First-principles data

Calculations on an O atom (neighbours Ga at 1.89 Å (which has 4 O), Ga at 1.90 Å (4 O), In at 2.15 Å (5 O)) in amorphous InGaZnO4 of low density (4.75 g/cm³) (defect-free, quenched sample 2, 1 eV broadening, energy scale calibrated to ZnO's measured peak) with r2SCAN with a full core hole (remark: such values missed their lab check; a learned potential made the glass) yield an onset energy of the oxygen K-edge NEXAFS spectrum at the 0.25 Mb level of 532.03 eV, an intensity-weighted mean energy of the O K-edge absorption (528–548 eV) of 538.43 eV, a position of the 1st of 3 absorption peaks at the O K edge of 533.4 eV, an energy of the 2nd of 3 peaks in the O K-edge XANES of 536.1 eV and an oxygen K-edge NEXAFS peak position (3rd peak out of 3) of 538.5 eV.

With a collision-limit estimate on CCSD(T)//PBE0-D3(BJ), we obtain for the gas-phase reaction Pt(Me-amd)2 → Pt(Me-amd) + Me-amd (Me-amd: N,N'-dimethylacetamidinato) (remark: not checked against measurements; the program warned about an electronic state) a log10 of the upper limit to the high-pressure-limit rate constant (s⁻¹) at 200 °C of -32.3, a log10 of the upper limit to the high-pressure-limit rate constant (s⁻¹) at 300 °C of -22.9 and a log10 of the upper limit to the high-pressure-limit rate constant (s⁻¹) at 400 °C of -16.2.

With GGA-PBEsol, we obtain for Hf0.5Zr0.5O2:Si (Pca2₁, Si on 6.25% of cation sites) (on a (001) polar-phase template at -1% epitaxial strain, in its own energetically favored orientation, one Hf15Zr15Si2O64 quasirandom configuration) (remark: not checked against measurements; the monoclinic phase is strongly distorted) a total energy minus that of the monoclinic film of 31.6 meV per formula unit.

Calculations on an N atom (in C9H24HfN3; bonded to 2 C and Hf, and to Hf of the surface; one of 2 alike) of the adsorbed product of the step Hf(NEtMe)4 → Hf(NEtMe)3* + NEtMe* on bare monoclinic-phase HfO2 (-111) substrate (0.76 nm⁻² coverage) with HSE06 ΔSCF on r2SCAN+rVV10 geometries (remark: not checked against measurements; the product may have lower forms) yield a N 1s core-level shift relative to N bonded to 2 C and one Hf in gas-phase Hf(NEtMe)4 of 0.56 eV.

With ωB97X-D3(BJ), we obtain for gaseous HfCl3(NEtMe) (name: trichloro(ethylmethylamido)hafnium) a Hirshfeld charge on Hf of 0.65 e, a lowest Hirshfeld partial charge on any Cl atom of -0.21 e, a most positive chlorine Hirshfeld atomic charge of -0.19 e and a Hirshfeld charge on the NEtMe ligand of -0.03 e.

Calculations on the gas-phase reaction GeF3(OH) → GeF2(OH) + F with a collision-limit estimate on ωB97M-V//PBE0-D3(BJ) (remark: not checked against measurements) yield a log10 of the upper limit to the high-pressure-limit rate constant (s⁻¹) at 200 °C of -39.1, a log10 of the upper limit to the high-pressure-limit rate constant (s⁻¹) at 300 °C of -29.2 and a log10 of the upper limit to the high-pressure-limit rate constant (s⁻¹) at 400 °C of -22.2.

With PBE0-D3(BJ)//ωB97X-D3(BJ), we obtain for gaseous CoBr(CO) (name: bromo(carbonyl)cobalt) (remark: not checked against measurements) a vertical ionization potential of 8.98 eV, an adiabatic ionization energy of 8.74 eV, an E(neutral) − E(anion) with both at the neutral equilibrium geometry of 1.41 eV, an adiabatic electron affinity of 1.69 eV and an anion VDE of 1.89 eV.

Calculations on platinum vacancy in free-standing single-layer 1T-PtSe2 with HSE06 (remark: such values missed their lab check) yield a charge-state transition level (0/−) referenced to the VBM of 1.68 eV, a charge-state transition level (0/−) under the CBM of 0.30 eV and a defect level ε(0/-1) with respect to the vacuum level of -4.45 eV.

Calculations on the gas-phase dissociative electron attachment e⁻ + RhCp(C2Me2) → RhCp⁻ + MeC≡CMe (C2Me2: 2-butyne) with B2GP-PLYP-D3(BJ)//ωB97X-D3(BJ) (remark: not checked against measurements) yield a thermodynamic energy threshold E_thr at 0 K of 2.35 eV.

Calculations on an unsaturated Ga bond with As_2O back-bonds near the interface of Al2O3 on cation-terminated In0.5Ga0.5As(001) (0.5 Å into the In0.5Ga0.5As from interface 1, the upper cation-terminated (001) face of In0.5Ga0.5As against Al2O3, total charge 0, reaction: Ga• + H2O → Ga-OH + H) with r2SCAN+rVV10 + transition-state theory with a kT/h prefactor (remark: one path at one site in one model; the released atom ends up bonded, not free; the reactants have a lower arrangement; not checked against measurements) yield a common logarithm of the forward rate coefficient in s⁻¹, with zero-point correction, at 125 °C of 3.4 and a common logarithm of the forward rate coefficient in s⁻¹, with zero-point correction, at 400 °C of 7.5.

With r2SCAN+rVV10, we obtain for SiCl4 on clean β-Ga2O3(010) (molecular adsorption, coverage 0.73 nm⁻²) (remark: the surface is metastable, as it has a lower form; at best metastable, as a reacted form is lower in r2SCAN+rVV10) a q_ads (Bader, net) of 0.19 e and an adsorption-induced vacuum level shift of 0.69 eV.

Calculations on H interstitial close to the Si(110)/SiO2 interface (0.1 Å into the Si from interface 2, bonded to 2 Si at charge +1, bonded to 1 Si at charge -1, Fermi level at the VBM of Si, against H2 molecules) with HSE06 (remark: one site in one model; its depth differs with its charge; not checked against measurements) yield a ΔEf, charge state +1 of 0.53 eV.

With LAK on r2SCAN geometries, we obtain for a Ga atom (neighbours O at 1.79, 1.85 and 1.86 Å; nearest metal In at 2.93 Å; 1.66 Å from the defect) with the most spin in its sphere at an O vacancy (charge +1; the missing O was bonded to 2 In and 1 Ga; nearest metals Ga at 1.7 Å, In at 1.9 Å, In at 2.7 Å, Ga at 3.1 Å and Ga at 3.3 Å) in a-In-Ga-O (cation ratio In:Ga = 1:1) (remark: not checked against measurements; a learned potential made the glass; the isotropic part lacks core polarization; this form is never the stable one in HSE06) a Fermi contact term of the ⁶⁹Ga nucleus of 1206 MHz, a smallest-magnitude principal component of the ⁶⁹Ga HFC tensor of 1140 MHz, a principal ⁶⁹Ga HFCC (middle in magnitude) of 1143 MHz and a principal ⁶⁹Ga hyperfine coupling constant of largest magnitude of 1336 MHz.

Calculations on an unsupported (110) film with a thickness of 0.71 nm, made of cubic aluminum (space group Fm-3m) (5 monolayers, 300 K, transport along [001]) with RPBE on rescaled r2SCAN geometries (remark: not checked against measurements) yield a Sharvin conductance per unit width of 9.17 G₀/nm, a ballistic conductance per unit cross-sectional area of 0.989 ×10¹⁵ S/m², a specific ballistic conductance (G/A) divided by its bulk value of 0.647 and a ratio of electrical conductivity to that of the bulk for a common constant relaxation time of 0.585.

With B2GP-PLYP-D3(BJ)//ωB97X-D3(BJ), we obtain for the gas-phase dissociative ionization e⁻ + Ag(PMe3) → Ag⁺ + PMe3 + 2 e⁻ (remark: not checked against measurements) a thermodynamic energy threshold E_thr at 0 K of 8.11 eV.

Calculations on the C_O defect in alpha-quartz silica (space group P3221) (most favourable atomic arrangement for each defect charge) with DD-r2SCAN (remark: not checked against measurements) yield a charge-state transition level (−/2−) referenced to the VBM of 7.70 eV, a pressure coefficient of the (-1/-2) charge transition level with respect to the valence band edge of -38 meV/GPa and a rate of change with pressure of EC − ET for the (-1/-2) level of 167 meV/GPa.

Calculations on Nb on Si's site in 3C-SiC (space group F-43m) (charge +1) with GGA-PBEsol (remark: from a small supercell, whose images affect the defect strongly) yield a Nb-C bond length (4 nearest C atoms) of 2.02 Å and a stretching force constant between niobium and each of its 4 nearest carbon atoms of 15.2 eV/Å².

Calculations on a Si dangling bond (backed by three C) near the interface of nitrided SiO2 on the polar faces of 4H-SiC (0.7 Å into the 4H-SiC from interface 1, the Si face, (0001), of 4H-SiC against nitrided SiO2, total charge 0, reaction: Si• + H2O → Si-OH + H) with r2SCAN+rVV10 + transition-state theory with a kT/h prefactor (remark: one path at one site in one model; the bonds that change differ from those named; not checked against measurements) yield a common logarithm of the forward rate coefficient in s⁻¹, with zero-point correction, at 125 °C of 5.9, a common logarithm of the forward rate coefficient in s⁻¹, with zero-point correction, at 400 °C of 9.0, a log10(k_reverse [s⁻¹]) at 125 °C, incl. ZPE of 2.6 and a log10(k_reverse [s⁻¹]) at 400 °C, incl. ZPE of 7.1.

With transition-state theory with Eckart tunneling on PW6B95-D3(BJ)//ωB97X-D3(BJ), we obtain for the gas-phase protolysis MoOCl4 + HN(CH3)2 → MoO(N(CH3)2)Cl3 + HCl (remark: the same calculation in ωB97M-V missed its lab check on rates) a log10(k∞/cm³ molecule⁻¹ s⁻¹) at 100 °C of -18.6, a log10(k∞/cm³ molecule⁻¹ s⁻¹) at 200 °C of -17.8, a log10(k∞/cm³ molecule⁻¹ s⁻¹) at 300 °C of -17.2 and a log10(k∞/cm³ molecule⁻¹ s⁻¹) at 400 °C of -16.7.

With RPBE on rev-vdW-DF2 geometries, we obtain for isolated Ti atom on a suspended pristine 1H-TaS2 monolayer (remark: not checked against measurements) an out-of-plane migration barrier through the layer from the landing site of 3.64 eV.

With r2SCAN+rVV10, we obtain for Y-substituted wurtzite Al0.67Sc0.33N (8.33% cation-site substitution) ((0001) film, -1% biaxial strain, one Al28Sc16Y4N48 SQS) a mean Born effective charge of N, ⊥ c of -2.83 e and a mean Z*33 of N (3 ∥ c) of -2.95 e.

Calculations on a Ga atom (with a share of the trapped electrons; neighbours O at 1.82, 1.90 and 1.91 Å; nearest metal Ga at 2.35 Å; 6.42 Å from the defect) at interstitial H (charge -1; as a hydroxyl; nearest metals Zn at 2.3 Å, Zn at 2.4 Å, Ga at 2.4 Å, Zn at 2.7 Å and Zn at 2.9 Å) in In-Ga-Zn oxide (amorphous, 1:3:6 metal atomic ratio) with HSE06 ΔSCF on r2SCAN geometries (remark: not checked against measurements; a learned potential made the glass; metals trap two of the electrons, and in HSE06 such forms are almost never as stable as charge +1; without the cell's charged background, about 0.2 eV higher per unit of positive charge) yield a Ga 2p core-level binding energy shift relative to the Ga average in the defect-free film of -0.40 eV.

Calculations on the reaction [C6H13S]* + HfCl4 → Cl* + [C6H13S]HfCl3* at a full inhibitor layer of hexanethiol (bound by HexSH → C6H13S* + ½ H2; 5.7 per nm²), less one molecule per cell, on clean Ru(0001) (in-plane cell area 1.57 nm², pressure of the gas 10 Pa) with transition-state theory on rev-vdW-DF2//r2SCAN+rVV10 (remark: not checked against measurements; from a constrained structure, not a true saddle; the product can fall back, so it assumes a further step that takes 1 s; the top may be a constrained point on the way into the layer; with estimated vibrations) yield a log10 of the site-normalized net reaction rate in s⁻¹ at 150 °C, with competing channels neglected of -7.9, a log10 of the site-normalized net reaction rate in s⁻¹ at 250 °C, with competing channels neglected of -7.2 and a log10 of the site-normalized net reaction rate in s⁻¹ at 350 °C, with competing channels neglected of -8.0.

Calculations on the aqueous cleavage of the Si-O bond of Si(CH2NH2)(OH)2-OSiH3 (a cluster model of a low-k film or a silane's monolayer) by HF with H3O⁺ (associative reaction path, 1 M etchant as a preformed complex, 3 added explicit waters) with r2SCAN-D4/SMD//B3LYP-D4 (remark: this method missed its lab check; in ωB97M-V/SMD it lies below a neighboring minimum, so is no barrier from that side) yield a ΔG(separated reactants → TS2) at 25 °C (H transfer) of -59.5 kJ/mol.